First-principles data

cubic Rh (space group Fm-3m, no. 225), freestanding 0.67-nm-thick (110)-oriented thin film, 5 atomic layers thick, top surface covered by an ordered oxygen overlayer at 9.8 atoms nm⁻², T = 300 K, current ∥ [1-10] by RPBE on rescaled r2SCAN geometries (remark: not checked against measurements; functionals differ widely on its moments) -> ballistic conductance per unit width for a Fermi level shift of -0.2 eV 13.3 G₀/nm, ballistic conductance per unit width for a Fermi level shift of -0.1 eV 12.4 G₀/nm, ballistic conductance per unit width for a Fermi level shift of +0.1 eV 10.3 G₀/nm, ballistic conductance per unit width for a Fermi level shift of +0.2 eV 10.1 G₀/nm
isolated neutral Ne–Nb diatomic system, collision: head-on, energy: CM frame, electronic state: lowest found by scalar-relativistic PBE0 (remark: not checked against measurements) -> internuclear separation at closest approach for E = 1 eV 1.953 Å, internuclear separation at closest approach for E = 3 eV 1.722 Å, internuclear separation at closest approach for E = 10 eV 1.463 Å, internuclear separation at closest approach for E = 30 eV 1.200 Å, internuclear separation at closest approach for E = 100 eV 0.903 Å, internuclear separation at closest approach for E = 300 eV 0.679 Å